Simulation summary

dissociative electron attachment to gas-phase AsCl$_2$ yielding AsCl⁻ + Cl by ωB97M-V//ωB97X-D3(BJ) (remark: not checked against measurements) -> thermodynamic threshold energy at 0 K 1.86 eV
Al$_2$O$_3$ on SiO$_2$ (both amorphous), interstitial H (charge +1; 5.1 Å into the amorphous Al2O3 from the interface; nearest its centre are H at 0.0 Å, O at 1.0 Å and O at 1.5 Å) in a stack by PBEsol on HSE06 geometries (remark: atoms' shifts narrowly missed their lab check; one small model of the interface; includes a wider rearrangement of the stack) -> defect-induced initial-state O 1s CLS of a single atom at 1.0 Å from the centre of the defect 1.82 eV, defect-induced initial-state O 1s CLS of a single atom at 1.5 Å from the centre of the defect 1.14 eV, defect-induced initial-state Al 2p CLS of a single atom at 2.3 Å from the centre of the defect 0.58 eV, defect-induced initial-state Al 2p CLS of a single atom at 2.4 Å from the centre of the defect 0.77 eV, defect-induced initial-state Al 2p CLS of a single atom at 2.5 Å from the centre of the defect 0.56 eV, defect-induced chemical shift of the aluminum 2p binding energy (initial state, one atom, lower-valued of 2 environments at 2.6 Å from the defect centre) 0.61 eV
amorphous oxide with a metal composition of In:Ga:Zn = 3:2:1, O atom (bonded to 2 In and 1 Ga; 3.21 Å from the defect) at interstitial H (charge -1; as a hydroxyl; nearest metals Ga at 2.4 Å, In at 2.8 Å, In at 2.9 Å, In at 3.1 Å and Ga at 3.1 Å) by HSE06 on r2SCAN geometries (remark: such values missed their lab check; a learned potential made the glass; metals trap two of the electrons, and in HSE06 such forms are almost never as stable as charge +1; includes a lasting rearrangement of the glass) -> ¹⁷O quadrupole coupling C_Q (eQV_zz/h) 5.77 MHz
HfSiO4 in I41/amd, B on Si's site, charge 0, spin 1/2, about Cs symmetry, nucleus: Hf with 8 O at 2.11 to 2.33 Å, 3.94 Å from the atom with the most spin by PBEsol on HSE06 geometries (remark: the isotropic part lacks core polarization) -> isotropic component of the ¹⁷⁷Hf hyperfine tensor -3.96 MHz, ¹⁷⁷Hf anisotropic hyperfine parameter b (A∥ = a + 2b) 0.13 MHz
gaseous SiH3(NH2), name: aminosilane by ωB97M-V//ωB97X-D3(BJ) -> N 2p character of the vertically ionized orbital 76 %, H 1s character of the vertically ionized orbital 20 %, rms radius of the hole orbital for vertical ionization 1.5 Å
Y,Nb-codoped polar orthorhombic Hf$_{0.5}$Zr$_{0.5}$O$_2$ (Pca2₁) with 12.5% Y and 12.5% Nb on the cation sites, stress-free, one quasi-random Hf12Zr12Y4Nb4O64 cell, uniform polarization reversal with the polar and spacer layers swapping roles by r2SCAN meta-GGA (remark: not checked against measurements) -> ΔE(reversed − initial), same dopant site occupancy -7.4 meV per formula unit, spontaneous polarisation along c, taken as half the switched charge 49.7 μC cm⁻²
cyclo-CH$_2$CH$_2$CH$_2$CH$_2$CHCH_ads at the Pt(111) surface by optB88-vdW//rev-vdW-DF2 (remark: the same calculation in rev-vdW-DF2 missed its lab check on binding energies) -> harmonic Gibbs free energy of adsorption at 10 Pa and 200 °C -0.20 eV, harmonic Gibbs free energy of adsorption at 10 Pa and 300 °C 0.07 eV, harmonic Gibbs free energy of adsorption at 10 Pa and 400 °C 0.33 eV
Cu2O in Pn-3m, Sr on Cu's site by r2SCAN with HSE06 band edges (remark: a further charge may be stable; this method missed its lab check) -> most positive thermodynamically stable charge state 1 e, q$_{min}$ (lowest stable charge state) 0.00 e